an O vacancy near the interface of amorphous Al2O3 on amorphous In3GaZn2O8, 3.2 Å into the amorphous Al2O3 from interface 1, at a site bonded to 3 Al by HSE06 hybrid DFT (remark: one site in one model; shallow levels aren't counted; a lower structure may be missing) → stable charge state q for any EF in the a-In₃GaZn₂O₈ gap 2 e
interstitial-type H defect near the boundary of non-crystalline HfO₂ on non-crystalline In₃GaZn₂O₈, d = 0.6 Å from interface 1 into a-HfO₂, bonding: 1 O (q = +1), 2 Hf + 1 Zn (q = -1) by HSE06 hybrid DFT (remark: one site in one model; shallow levels aren't counted) → stable charge state q for any EF in the a-In₃GaZn₂O₈ gap 1 e